Relaxed structures from a DFT study of RhCl(CO)2 adsorbed on Si-terminated MnP-type RhSi(011) (axes b < a < c) precovered with 7.6 CH3 per nm²

They can include metastable forms and reference structures, such as a clean host or a free molecule. Learned potentials proposed many of the starting structures, and made any amorphous part.

A slab (C12H36Rh48Si48), relaxed in rev-vdW-DF2 with the first 48 atoms held:
144
Lattice="13.2151 0 0 -5.5688 11.9845 0 0 0 22.5" pbc="T T F"
Si 12.645 1.027 6
Si 5.431 1.414 6
Si 7.949 4.023 6
Si 0.735 4.41 6
Si 3.253 7.019 6
Si 9.255 7.406 6
Si -1.443 10.016 6
Si 4.559 10.403 6
Rh 10.353 0.718 6.726
Rh 1.421 2.201 6.726
Rh 5.657 3.714 6.726
Rh 9.94 5.197 6.726
Rh 0.961 6.71 6.726
Rh 5.244 8.194 6.726
Rh -3.735 9.707 6.726
Rh 0.548 11.19 6.726
Rh 3.475 0.243 6.992
Rh 7.711 1.756 6.992
Rh -1.221 3.239 6.992
Rh 3.015 4.752 6.992
Rh 7.298 6.235 6.992
Rh -1.681 7.748 6.992
Rh 2.602 9.231 6.992
Rh 6.838 10.744 6.992
Si 3.701 2.543 7.718
Si 9.702 2.93 7.718
Si -0.995 5.539 7.718
Si 5.006 5.926 7.718
Si 7.524 8.535 7.718
Si 0.31 8.922 7.718
Si 2.828 11.531 7.718
Si -4.386 11.918 7.718
Si 0.161 2.173 8.795
Si 6.162 2.559 8.795
Si 8.68 5.169 8.795
Si 1.466 5.556 8.795
Si 3.984 8.165 8.795
Si -3.23 8.552 8.795
Si -0.712 11.161 8.795
Si 5.289 11.548 8.795
Rh 6.848 0.35 9.521
Rh 11.084 1.863 9.521
Rh 2.152 3.346 9.521
Rh 6.388 4.859 9.521
Rh -2.544 6.343 9.521
Rh 1.692 7.856 9.521
Rh 5.975 9.339 9.521
Rh -3.004 10.852 9.521
Rh 4.226 1.383 9.748
Rh -0.453 4.39 9.699
Rh 3.743 5.936 9.705
Rh -0.961 8.922 9.723
Rh 3.351 10.373 9.741
Rh 7.555 11.922 9.7
Rh 8.458 2.975 9.769
Rh 8.076 7.413 9.771
Si 10.487 4.09 10.45
Si 9.097 0.736 10.463
Si 1.95 1.075 10.468
Si 4.409 3.722 10.453
Si -0.29 6.721 10.463
Si 5.777 7.058 10.504
Si 8.249 9.733 10.453
Si 1.067 10.064 10.491
Si 5.667 0.412 11.688
Si 11.635 0.778 11.704
Si 0.948 3.406 11.686
Si 6.913 3.785 11.723
Si 9.461 6.338 11.715
Si 2.24 6.798 11.693
Si 4.803 9.368 11.685
Si -2.462 9.78 11.689
Rh -1.391 3.134 12.121
Rh 6.843 10.535 12.15
Rh 7.704 1.562 12.206
Rh 2.997 4.58 12.151
Rh 7.108 6.12 12.241
Rh -1.71 7.534 12.196
Rh 2.487 9.095 12.335
Rh 3.348 0.092 12.364
Rh 0.69 1.119 12.377
Rh 4.95 2.588 12.395
Rh 0.297 5.593 12.379
Rh 4.505 7.108 12.432
Rh -0.176 10.107 12.427
Rh 4.113 11.556 12.366
Rh 9.144 4.062 12.512
Rh 8.838 8.503 12.482
Si 9.933 1.876 13.294
Si 2.639 2.36 13.26
Si 5.135 4.901 13.297
Si -1.928 5.177 13.286
Si 0.465 7.898 13.285
Si 6.553 8.289 13.322
Si -4.276 10.921 13.301
Si 1.832 11.336 13.272
C -3.543 8.105 14.446
C 3.186 8.806 14.357
C -1.554 11.872 14.408
C 8.456 4.469 14.523
H 4.072 9.425 14.528
H 4.907 0.504 14.561
H 3.442 7.748 14.566
H -2.472 8.329 14.567
H 7.65 3.753 14.718
H 8.067 5.49 14.656
H 9.495 7.05 14.675
H -1.309 10.823 14.656
H 3.229 0.224 15.09
C 10.322 1.569 15.135
C 2.365 2.691 15.116
H 9.11 8.731 15.142
H 2.407 9.101 15.061
H 2.01 3.73 15.208
H 9.28 4.303 15.221
C 5.211 4.795 15.2
C -1.661 5.135 15.174
C 0.378 7.839 15.189
C 6.324 8.332 15.218
C -4.498 11.067 15.188
C 1.746 11.586 15.162
H 10.45 0.489 15.308
H -0.579 5.237 15.345
H 0.888 0.143 15.418
H 7.06 0.654 15.361
H 11.259 2.069 15.423
H 5.389 3.764 15.539
H -0.618 7.483 15.477
H 5.494 7.681 15.522
H 7.816 10.51 15.474
H 1.613 2.028 15.565
H 11.243 4.161 15.574
H 4.23 5.116 15.587
H 5.988 5.444 15.625
H 1.127 7.158 15.621
H 0.521 8.837 15.629
H 6.11 9.347 15.585
H 2.735 11.391 15.604
H 3.303 2.599 15.683
H -2.18 5.927 15.732
H 7.239 7.97 15.71
H 1.004 10.946 15.662
H 9.507 1.93 15.781
H -3.656 10.719 15.8

A slab (C12H36Rh48Si48), relaxed in rev-vdW-DF2 with the first 48 atoms held:
144
Lattice="13.2151 0 0 -5.5688 11.9845 0 0 0 22.5" pbc="T T F"
Si 12.645 1.027 6
Si 5.431 1.414 6
Si 7.949 4.023 6
Si 0.735 4.41 6
Si 3.253 7.019 6
Si 9.255 7.406 6
Si -1.443 10.016 6
Si 4.559 10.403 6
Rh 10.353 0.718 6.726
Rh 1.421 2.201 6.726
Rh 5.657 3.714 6.726
Rh 9.94 5.197 6.726
Rh 0.961 6.71 6.726
Rh 5.244 8.194 6.726
Rh -3.735 9.707 6.726
Rh 0.548 11.19 6.726
Rh 3.475 0.243 6.992
Rh 7.711 1.756 6.992
Rh -1.221 3.239 6.992
Rh 3.015 4.752 6.992
Rh 7.298 6.235 6.992
Rh -1.681 7.748 6.992
Rh 2.602 9.231 6.992
Rh 6.838 10.744 6.992
Si 3.701 2.543 7.718
Si 9.702 2.93 7.718
Si -0.995 5.539 7.718
Si 5.006 5.926 7.718
Si 7.524 8.535 7.718
Si 0.31 8.922 7.718
Si 2.828 11.531 7.718
Si -4.386 11.918 7.718
Si 0.161 2.173 8.795
Si 6.162 2.559 8.795
Si 8.68 5.169 8.795
Si 1.466 5.556 8.795
Si 3.984 8.165 8.795
Si -3.23 8.552 8.795
Si -0.712 11.161 8.795
Si 5.289 11.548 8.795
Rh 6.848 0.35 9.521
Rh 11.084 1.863 9.521
Rh 2.152 3.346 9.521
Rh 6.388 4.859 9.521
Rh -2.544 6.343 9.521
Rh 1.692 7.856 9.521
Rh 5.975 9.339 9.521
Rh -3.004 10.852 9.521
Rh 4.22 1.382 9.741
Rh 8.432 2.934 9.701
Rh -0.476 4.378 9.741
Rh 3.736 5.93 9.701
Rh 8.043 7.375 9.741
Rh -0.96 8.926 9.702
Rh 3.347 10.371 9.741
Rh 7.559 11.922 9.701
Si 9.104 0.729 10.448
Si 4.408 3.725 10.448
Si -0.288 6.721 10.448
Si 8.231 9.717 10.448
Si 1.936 1.075 10.49
Si 10.455 4.071 10.49
Si 5.76 7.067 10.49
Si 1.063 10.063 10.49
Si 5.677 0.407 11.67
Si 11.64 0.802 11.699
Si 0.981 3.403 11.67
Si 6.944 3.799 11.7
Si 9.5 6.399 11.67
Si 2.247 6.795 11.7
Si 4.804 9.396 11.67
Si -2.449 9.792 11.7
Rh 7.702 1.587 12.165
Rh 3.006 4.583 12.165
Rh -1.69 7.579 12.165
Rh 6.83 10.575 12.165
Rh 3.376 0.098 12.322
Rh -1.321 3.092 12.322
Rh 7.199 6.089 12.322
Rh 2.503 9.086 12.322
Rh 0.713 1.121 12.434
Rh 4.988 2.598 12.376
Rh 9.232 4.118 12.433
Rh 0.292 5.594 12.376
Rh 4.536 7.114 12.433
Rh 8.812 8.59 12.376
Rh -0.16 10.11 12.434
Rh 4.115 11.586 12.376
Si 9.852 1.907 13.296
Si 2.719 2.345 13.264
Si 5.157 4.904 13.297
Si -1.976 5.339 13.265
Si 0.46 7.899 13.297
Si 6.542 8.336 13.265
Si -4.235 10.895 13.298
Si 1.847 11.332 13.265
C -0.597 2.781 14.333
C 7.924 5.782 14.333
C 3.226 8.777 14.333
C -1.468 11.775 14.332
H 4.957 0.447 14.512
H -0.293 1.73 14.527
H 0.259 3.436 14.514
H 8.231 4.733 14.528
H 8.779 6.44 14.513
H 3.531 7.727 14.528
H 4.083 9.433 14.513
H -1.163 10.726 14.528
H 3.313 0.032 15.046
H -1.385 3.021 15.046
H 7.135 6.021 15.046
H 2.438 9.018 15.046
C 9.835 1.745 15.193
C 2.574 2.485 15.162
C 5.144 4.742 15.193
C -2.12 5.478 15.163
C 0.447 7.735 15.193
C 6.397 8.477 15.163
C -4.245 10.731 15.194
C 1.702 11.472 15.163
H 6.943 0.501 15.435
H 2.247 3.5 15.434
H -2.446 6.492 15.436
H 6.072 9.492 15.434
H 10.562 0.997 15.547
H 8.831 1.419 15.485
H 5.881 4.005 15.548
H 4.145 4.403 15.489
H 1.181 6.993 15.546
H -0.553 7.399 15.489
H -3.507 9.993 15.546
H 7.973 10.391 15.492
H 1.845 1.772 15.572
H 3.551 2.299 15.633
H 10.367 4.765 15.573
H -1.143 5.291 15.632
H 5.668 7.766 15.573
H 7.374 8.29 15.633
H 0.976 10.757 15.574
H 2.68 11.288 15.632
H 10.038 2.697 15.703
H 5.335 5.698 15.7
H 0.643 8.688 15.703
H -4.053 11.685 15.703

A slab (C12H36Rh48Si48), relaxed in rev-vdW-DF2 with the first 48 atoms held:
144
Lattice="13.2151 0 0 -5.5688 11.9845 0 0 0 22.5" pbc="T T F"
Si 12.645 1.027 6
Si 5.431 1.414 6
Si 7.949 4.023 6
Si 0.735 4.41 6
Si 3.253 7.019 6
Si 9.255 7.406 6
Si -1.443 10.016 6
Si 4.559 10.403 6
Rh 10.353 0.718 6.726
Rh 1.421 2.201 6.726
Rh 5.657 3.714 6.726
Rh 9.94 5.197 6.726
Rh 0.961 6.71 6.726
Rh 5.244 8.194 6.726
Rh -3.735 9.707 6.726
Rh 0.548 11.19 6.726
Rh 3.475 0.243 6.992
Rh 7.711 1.756 6.992
Rh -1.221 3.239 6.992
Rh 3.015 4.752 6.992
Rh 7.298 6.235 6.992
Rh -1.681 7.748 6.992
Rh 2.602 9.231 6.992
Rh 6.838 10.744 6.992
Si 3.701 2.543 7.718
Si 9.702 2.93 7.718
Si -0.995 5.539 7.718
Si 5.006 5.926 7.718
Si 7.524 8.535 7.718
Si 0.31 8.922 7.718
Si 2.828 11.531 7.718
Si -4.386 11.918 7.718
Si 0.161 2.173 8.795
Si 6.162 2.559 8.795
Si 8.68 5.169 8.795
Si 1.466 5.556 8.795
Si 3.984 8.165 8.795
Si -3.23 8.552 8.795
Si -0.712 11.161 8.795
Si 5.289 11.548 8.795
Rh 6.848 0.35 9.521
Rh 11.084 1.863 9.521
Rh 2.152 3.346 9.521
Rh 6.388 4.859 9.521
Rh -2.544 6.343 9.521
Rh 1.692 7.856 9.521
Rh 5.975 9.339 9.521
Rh -3.004 10.852 9.521
Rh 4.226 1.383 9.746
Rh -0.455 4.385 9.69
Rh 3.741 5.936 9.703
Rh 8.056 7.384 9.73
Rh 3.349 10.371 9.738
Rh 7.558 11.915 9.704
Rh 8.458 2.974 9.769
Rh -0.96 8.913 9.755
Si 10.484 4.093 10.444
Si 9.096 0.736 10.46
Si 1.949 1.074 10.471
Si 4.409 3.724 10.452
Si -0.285 6.717 10.458
Si 5.767 7.06 10.495
Si 8.245 9.7 10.479
Si 1.07 10.064 10.489
Si 5.672 0.42 11.687
Si 11.634 0.785 11.703
Si 0.948 3.415 11.684
Si 6.914 3.795 11.728
Si 9.44 6.348 11.669
Si 2.239 6.808 11.691
Si 4.805 9.378 11.676
Si -2.452 9.814 11.664
Rh -1.388 3.134 12.104
Rh 7.702 1.571 12.206
Rh 2.992 4.59 12.151
Rh 7.116 6.142 12.222
Rh 6.832 10.554 12.173
Rh -1.814 7.554 12.311
Rh 2.497 9.1 12.335
Rh 3.365 0.114 12.367
Rh 0.688 1.125 12.382
Rh 4.952 2.602 12.396
Rh 0.278 5.608 12.371
Rh 4.509 7.118 12.439
Rh -0.171 10.104 12.427
Rh 4.11 11.562 12.363
Rh 9.151 4.079 12.516
Rh 8.829 8.589 12.459
Si 9.927 1.879 13.291
Si 2.639 2.37 13.259
Si 5.142 4.912 13.293
Si -1.925 5.163 13.286
Si 0.475 7.894 13.291
Si 6.553 8.301 13.296
Si -4.259 10.954 13.302
Si 1.835 11.338 13.274
C -2.7 7.994 14.252
H 9.397 8.138 14.345
C 3.243 8.821 14.345
C -1.517 11.904 14.403
C 8.567 4.563 14.544
H 4.117 9.46 14.508
H 4.906 0.589 14.564
H 3.529 7.769 14.556
H -1.191 10.872 14.628
H 7.684 3.948 14.742
H 8.319 5.624 14.699
H -2.235 8.899 14.655
H -2.519 7.156 14.928
H 3.254 0.182 15.101
C 10.334 1.531 15.123
C 2.342 2.682 15.115
C -1.538 4.936 15.148
H 2.463 9.095 15.057
H 1.981 3.717 15.217
H 9.374 4.274 15.221
C 5.241 4.791 15.195
C 0.491 7.752 15.192
C 6.423 8.337 15.203
C -4.39 10.917 15.202
C 1.741 11.574 15.166
H 10.21 0.459 15.331
H 11.382 1.791 15.335
H -0.462 5.13 15.278
H 7.078 0.644 15.377
H -1.71 3.878 15.386
H 1.582 2.01 15.539
H 5.405 3.753 15.523
H 1.326 7.126 15.54
H -0.445 7.295 15.529
H 7.841 10.507 15.457
H 4.272 5.126 15.6
H 6.037 5.42 15.614
H 5.683 7.608 15.559
H 7.401 8.085 15.644
H 6.127 9.33 15.571
H 0.981 10.943 15.648
H 2.719 11.349 15.617
H -4.336 11.937 15.61
H 3.271 2.584 15.697
H 0.576 8.739 15.673
H -3.619 10.306 15.692
H 9.677 2.093 15.805
H -2.093 5.544 15.877

A slab (C12H36Rh48Si48), relaxed in rev-vdW-DF2 with the first 48 atoms held:
144
Lattice="13.2151 0 0 -5.5688 11.9845 0 0 0 22.5" pbc="T T F"
Si 12.645 1.027 6
Si 5.431 1.414 6
Si 7.949 4.023 6
Si 0.735 4.41 6
Si 3.253 7.019 6
Si 9.255 7.406 6
Si -1.443 10.016 6
Si 4.559 10.403 6
Rh 10.353 0.718 6.726
Rh 1.421 2.201 6.726
Rh 5.657 3.714 6.726
Rh 9.94 5.197 6.726
Rh 0.961 6.71 6.726
Rh 5.244 8.194 6.726
Rh -3.735 9.707 6.726
Rh 0.548 11.19 6.726
Rh 3.475 0.243 6.992
Rh 7.711 1.756 6.992
Rh -1.221 3.239 6.992
Rh 3.015 4.752 6.992
Rh 7.298 6.235 6.992
Rh -1.681 7.748 6.992
Rh 2.602 9.231 6.992
Rh 6.838 10.744 6.992
Si 3.701 2.543 7.718
Si 9.702 2.93 7.718
Si -0.995 5.539 7.718
Si 5.006 5.926 7.718
Si 7.524 8.535 7.718
Si 0.31 8.922 7.718
Si 2.828 11.531 7.718
Si -4.386 11.918 7.718
Si 0.161 2.173 8.795
Si 6.162 2.559 8.795
Si 8.68 5.169 8.795
Si 1.466 5.556 8.795
Si 3.984 8.165 8.795
Si -3.23 8.552 8.795
Si -0.712 11.161 8.795
Si 5.289 11.548 8.795
Rh 6.848 0.35 9.521
Rh 11.084 1.863 9.521
Rh 2.152 3.346 9.521
Rh 6.388 4.859 9.521
Rh -2.544 6.343 9.521
Rh 1.692 7.856 9.521
Rh 5.975 9.339 9.521
Rh -3.004 10.852 9.521
Rh 4.226 1.382 9.743
Rh 8.428 2.933 9.702
Rh -0.463 4.385 9.697
Rh 3.737 5.931 9.696
Rh 3.35 10.37 9.737
Rh 7.556 11.914 9.697
Rh 8.047 7.382 9.768
Rh -0.96 8.911 9.754
Si 4.412 3.723 10.446
Si 9.1 0.732 10.452
Si 1.951 1.075 10.464
Si 10.452 4.071 10.458
Si -0.285 6.713 10.471
Si 5.759 7.062 10.501
Si 8.241 9.708 10.47
Si 1.071 10.065 10.487
Si 5.679 0.423 11.683
Si 11.636 0.798 11.704
Si 0.949 3.424 11.683
Si 6.925 3.793 11.702
Si 9.476 6.373 11.656
Si 2.248 6.807 11.694
Si 4.812 9.382 11.672
Si -2.44 9.825 11.664
Rh -1.373 3.136 12.127
Rh 2.991 4.593 12.139
Rh 7.714 1.59 12.185
Rh 6.833 10.569 12.166
Rh -1.794 7.587 12.331
Rh 2.512 9.097 12.329
Rh 3.373 0.119 12.36
Rh 0.691 1.126 12.37
Rh 4.959 2.606 12.393
Rh 9.226 4.105 12.427
Rh 0.276 5.608 12.394
Rh 7.194 6.075 12.35
Rh 4.538 7.111 12.448
Rh 8.831 8.608 12.441
Rh -0.154 10.11 12.43
Rh 4.116 11.573 12.365
Si 9.915 1.898 13.272
Si 2.638 2.374 13.251
Si 5.132 4.894 13.309
Si -1.938 5.195 13.294
Si 0.501 7.897 13.297
Si 6.555 8.328 13.288
Si -4.256 10.965 13.297
Si 1.844 11.348 13.267
C -2.602 8.076 14.282
C 3.256 8.84 14.338
C 7.897 5.661 14.356
H -3.712 8.234 14.37
C -1.5 11.911 14.392
H 8.095 4.585 14.54
H 4.122 9.492 14.491
H 4.903 0.619 14.558
H 8.808 6.227 14.557
H 3.555 7.793 14.552
H -2.135 8.999 14.641
H -1.141 10.887 14.607
H -2.398 7.263 14.984
H 3.266 0.156 15.096
C 10.262 1.663 15.131
C 2.234 2.635 15.098
H 7.13 5.971 15.069
H 2.478 9.109 15.052
H 1.948 3.691 15.231
C 5.087 4.702 15.204
C -1.907 4.963 15.189
C 0.553 7.735 15.194
C 6.411 8.462 15.189
C -4.392 10.947 15.198
C 1.74 11.573 15.159
H 11.346 1.727 15.31
H -1.529 3.942 15.341
H 7.1 0.647 15.377
H 1.378 2.016 15.405
H 7.807 10.622 15.449
H 9.916 0.678 15.472
H 4.08 4.36 15.47
H 1.392 7.098 15.514
H -0.378 7.277 15.542
H 6.059 9.464 15.474
H 5.813 3.953 15.557
H 5.704 7.727 15.598
H 0.96 10.956 15.626
H 2.705 11.319 15.621
H -4.253 11.955 15.612
H 9.76 2.438 15.733
H 10.313 5.029 15.653
H -1.225 5.646 15.712
H 5.274 5.647 15.735
H 7.395 8.3 15.655
H 0.646 8.71 15.695
H -3.677 10.27 15.689
H 3.086 2.414 15.757

A slab (C14ClH36O2Rh49Si48), relaxed in rev-vdW-DF2 with the first 48 atoms held:
150
Lattice="13.2151 0 0 -5.5688 11.9845 0 0 0 27.5" pbc="T T F"
Si 12.645 1.027 6
Si 5.431 1.414 6
Si 7.949 4.023 6
Si 0.735 4.41 6
Si 3.253 7.019 6
Si 9.255 7.406 6
Si -1.443 10.016 6
Si 4.559 10.403 6
Rh 10.353 0.718 6.726
Rh 1.421 2.201 6.726
Rh 5.657 3.714 6.726
Rh 9.94 5.197 6.726
Rh 0.961 6.71 6.726
Rh 5.244 8.194 6.726
Rh -3.735 9.707 6.726
Rh 0.548 11.19 6.726
Rh 3.475 0.243 6.992
Rh 7.711 1.756 6.992
Rh -1.221 3.239 6.992
Rh 3.015 4.752 6.992
Rh 7.298 6.235 6.992
Rh -1.681 7.748 6.992
Rh 2.602 9.231 6.992
Rh 6.838 10.744 6.992
Si 3.701 2.543 7.718
Si 9.702 2.93 7.718
Si -0.995 5.539 7.718
Si 5.006 5.926 7.718
Si 7.524 8.535 7.718
Si 0.31 8.922 7.718
Si 2.828 11.531 7.718
Si -4.386 11.918 7.718
Si 0.161 2.173 8.795
Si 6.162 2.559 8.795
Si 8.68 5.169 8.795
Si 1.466 5.556 8.795
Si 3.984 8.165 8.795
Si -3.23 8.552 8.795
Si -0.712 11.161 8.795
Si 5.289 11.548 8.795
Rh 6.848 0.35 9.521
Rh 11.084 1.863 9.521
Rh 2.152 3.346 9.521
Rh 6.388 4.859 9.521
Rh -2.544 6.343 9.521
Rh 1.692 7.856 9.521
Rh 5.975 9.339 9.521
Rh -3.004 10.852 9.521
Rh 4.222 1.378 9.737
Rh -0.463 4.388 9.718
Rh 3.735 5.912 9.74
Rh 8.05 7.374 9.706
Rh 3.344 10.365 9.735
Rh 8.47 2.978 9.773
Rh -0.962 8.905 9.774
Rh 7.589 11.951 9.765
Si 9.104 0.727 10.434
Si 1.965 1.09 10.483
Si 4.403 3.715 10.464
Si 10.498 4.082 10.482
Si -0.29 6.702 10.5
Si 5.759 7.069 10.461
Si 8.239 9.7 10.466
Si 1.063 10.062 10.493
Si 9.391 6.336 11.565
Si -2.494 9.76 11.638
Si 5.639 0.418 11.651
Si 11.599 0.766 11.696
Si 0.913 3.352 11.664
Si 6.885 3.771 11.679
Si 2.218 6.809 11.651
Si 4.773 9.358 11.67
Rh 7.67 1.546 12.143
Rh -1.433 3.131 12.187
Rh 7.08 6.122 12.173
Rh 6.792 10.507 12.151
Rh 3.344 0.045 12.286
Rh 2.883 4.569 12.302
Rh -1.821 7.55 12.341
Rh 2.469 9.1 12.336
Rh 4.082 11.545 12.35
Rh 4.942 2.6 12.395
Rh 0.275 5.589 12.442
Rh 4.48 7.094 12.392
Rh -0.206 10.11 12.443
Rh 0.603 1.05 12.474
Rh 9.08 4.024 12.495
Rh 8.793 8.577 12.459
Si 9.845 1.83 13.305
Si 2.695 2.226 13.296
Si 5.193 4.911 13.296
Si 0.482 7.926 13.319
Si 6.505 8.284 13.315
Si 1.817 11.354 13.258
Si -4.336 10.865 13.379
Si -1.718 5.004 13.642
Rh 9.534 6.261 14.007
C -2.585 7.981 14.194
C -1.41 11.455 14.212
C 2.267 5.135 14.28
H -0.821 10.496 14.307
C 8.63 4.504 14.43
C 3.2 8.969 14.361
C 0.021 1.518 14.495
H 1.173 5.05 14.457
H 2.559 6.169 14.476
H 4.046 9.653 14.493
H 4.802 0.278 14.57
H -0.215 2.575 14.637
H 3.552 7.951 14.596
H 12.341 0.915 14.652
H -2.222 11.27 14.915
H 2.75 4.487 15.009
O -2.273 8.703 15.072
H 2.412 9.229 15.067
C 1.674 11.608 15.14
H 0.795 1.211 15.194
C 10.026 1.511 15.172
C 2.896 2.215 15.195
C 5.406 4.926 15.186
C 0.493 7.818 15.221
C 6.264 8.441 15.187
H 10.319 0.464 15.349
H 6.909 0.656 15.328
O 8.173 3.891 15.321
C -4.481 10.707 15.27
H 3.887 2.627 15.44
C -1.341 4.741 15.504
H 6.279 5.536 15.454
H 5.972 9.466 15.456
H 7.677 10.92 15.492
H 2.867 1.185 15.568
H 9.053 1.684 15.648
H 5.563 3.921 15.601
H -0.348 7.206 15.558
H 1.416 7.376 15.614
H 5.502 7.746 15.561
H -4.256 9.689 15.607
H 0.973 10.916 15.625
H 2.66 11.487 15.609
H 10.766 2.161 15.653
H 2.137 2.79 15.738
H -0.35 4.3 15.686
H 4.521 5.37 15.665
H 7.215 8.197 15.683
H 0.367 8.815 15.669
H 11.102 4.079 15.921
H -3.876 11.406 15.863
H -1.429 5.688 16.052
Cl 9.039 6.683 16.309

A slab (C14ClH36O2Rh49Si48), relaxed in rev-vdW-DF2 with the first 48 atoms held:
150
Lattice="13.2151 0 0 -5.5688 11.9845 0 0 0 27.5" pbc="T T F"
Si 12.645 1.027 6
Si 5.431 1.414 6
Si 7.949 4.023 6
Si 0.735 4.41 6
Si 3.253 7.019 6
Si 9.255 7.406 6
Si -1.443 10.016 6
Si 4.559 10.403 6
Rh 10.353 0.718 6.726
Rh 1.421 2.201 6.726
Rh 5.657 3.714 6.726
Rh 9.94 5.197 6.726
Rh 0.961 6.71 6.726
Rh 5.244 8.194 6.726
Rh -3.735 9.707 6.726
Rh 0.548 11.19 6.726
Rh 3.475 0.243 6.992
Rh 7.711 1.756 6.992
Rh -1.221 3.239 6.992
Rh 3.015 4.752 6.992
Rh 7.298 6.235 6.992
Rh -1.681 7.748 6.992
Rh 2.602 9.231 6.992
Rh 6.838 10.744 6.992
Si 3.701 2.543 7.718
Si 9.702 2.93 7.718
Si -0.995 5.539 7.718
Si 5.006 5.926 7.718
Si 7.524 8.535 7.718
Si 0.31 8.922 7.718
Si 2.828 11.531 7.718
Si -4.386 11.918 7.718
Si 0.161 2.173 8.795
Si 6.162 2.559 8.795
Si 8.68 5.169 8.795
Si 1.466 5.556 8.795
Si 3.984 8.165 8.795
Si -3.23 8.552 8.795
Si -0.712 11.161 8.795
Si 5.289 11.548 8.795
Rh 6.848 0.35 9.521
Rh 11.084 1.863 9.521
Rh 2.152 3.346 9.521
Rh 6.388 4.859 9.521
Rh -2.544 6.343 9.521
Rh 1.692 7.856 9.521
Rh 5.975 9.339 9.521
Rh -3.004 10.852 9.521
Rh 8.442 2.939 9.727
Rh 3.734 5.919 9.7
Rh -0.958 8.922 9.713
Rh 7.555 11.889 9.739
Rh 4.242 1.415 9.814
Rh -0.437 4.441 9.773
Rh 8.039 7.384 9.805
Rh 3.35 10.378 9.774
Si 9.112 0.719 10.461
Si 1.952 1.059 10.465
Si 4.421 3.74 10.454
Si 10.486 4.064 10.464
Si -0.262 6.748 10.483
Si 5.759 7.034 10.508
Si 8.247 9.707 10.537
Si 1.066 10.057 10.486
Si 9.409 6.428 11.531
Si 11.625 0.803 11.644
Si 6.869 3.737 11.645
Si 4.75 9.343 11.635
Si -2.473 9.74 11.634
Si 5.66 0.397 11.675
Si 0.946 3.353 11.697
Si 2.23 6.755 11.657
Rh 2.989 4.531 12.132
Rh 7.716 1.543 12.169
Rh -1.404 3.107 12.181
Rh -1.702 7.556 12.151
Rh 3.333 0.006 12.334
Rh 6.707 10.559 12.306
Rh 0.676 1.082 12.364
Rh 9.139 4.073 12.375
Rh 4.526 7.097 12.438
Rh 2.457 9.02 12.351
Rh -0.158 10.124 12.435
Rh 4.128 11.553 12.418
Rh 4.955 2.506 12.501
Rh 0.322 5.503 12.503
Rh 7.108 5.966 12.522
Rh 8.799 8.632 12.648
Si 9.888 1.945 13.281
Si 2.671 2.238 13.301
Si 0.378 7.919 13.334
Si 1.885 11.297 13.282
Si 5.025 4.869 13.37
Si -1.836 5.085 13.37
Si 6.498 8.256 13.394
Si -4.288 10.969 13.373
Rh 9.494 6.356 13.858
C 5.796 11.128 14.207
C -1.628 11.166 14.249
C 7.865 5.295 14.314
H -0.562 10.818 14.279
H 4.669 11.169 14.308
C 3.097 8.625 14.369
H 11.739 0.123 14.513
C 5.604 2.177 14.533
C 1.105 5.343 14.506
H 3.368 7.568 14.543
H 1.262 4.278 14.649
C -3.666 8.189 14.591
H 3.966 9.248 14.581
H -2.213 10.333 14.639
H 5.6 1.096 14.665
H 6.605 2.573 14.741
H 2.042 5.884 14.669
H 3.927 0.014 14.961
H 6.067 10.386 14.959
H 2.303 8.875 15.075
C 9.981 1.956 15.178
C 2.324 2.316 15.177
H 4.884 2.629 15.219
C 4.718 5.108 15.235
H 0.341 5.687 15.204
C 0.104 8.078 15.217
C -4.543 11.288 15.238
C 1.873 11.472 15.188
H 0.487 0.256 15.341
O 7.604 4.665 15.286
C 6.397 8.178 15.303
H 1.243 2.35 15.375
H -0.865 7.612 15.448
H 7.477 0.548 15.468
H 10.998 2.214 15.509
H 3.687 4.804 15.454
H 4.806 6.175 15.47
H 0.033 9.142 15.478
H 9.688 0.997 15.622
H 2.715 1.405 15.649
H 9.304 2.741 15.552
Cl -2.134 5.162 15.576
H 6.68 7.16 15.599
O -3.378 8.7 15.614
H 2.773 10.986 15.594
H 2.792 3.172 15.673
H 5.401 8.387 15.716
H 8.054 10.505 15.689
H 1.002 11.017 15.679
H 7.119 8.856 15.777
H -3.617 11.349 15.817
H 5.404 4.562 15.89
H 0.867 7.616 15.855
